Q: What does HSE give for Mo incorporated on the Mg sublattice (MoMg) in ordered Mg0.125Zn0.875Se (F-43m) (chemically ordered alloy)?
A: The nearest-neighbour Mo–Se distance, charge state +2 is 2.43 Å, the off-centre displacement of the Mo atom at charge +2 is 0.03 Å, the nearest-neighbour Mo–Se distance, charge state +1 is 2.48 Å and the off-centre displacement of the Mo atom at charge +1 is 0.15 Å.

Q: What does HSE give for interstitial Mo in rock-salt PbSe (Fm-3m) (remark: this charge state isn't settled)?
A: The nearest-neighbour Mo–Se distance, charge state +4 is 2.46 Å, the nearest-neighbour Mo–Se distance, charge state +3 is 2.54 Å and the nearest-neighbour Mo–Se distance, charge state +2 is 2.59 Å.